DFT results

According to r²SCAN on HSE06 geometries, La on Zr's site next to N on O's site in monoclinic ZrO2 in P21/c (charge -1, spin 1/2, on the O site with 4 Zr at a mean 2.21 Å, about C1 symmetry, nucleus: Zr with 6 O at 2.05 to 2.36 Å and 1 N at 2.19 Å, 2.19 Å from the atom with the most spin) (remark: this charge is never the stable one; the isotropic part lacks core polarization; in a test radical the isotropic part was over 25% off the all-electron value) has a b(⁹¹Zr) (axial hf coupling, A∥ = a + 2b) of -1.09 MHz.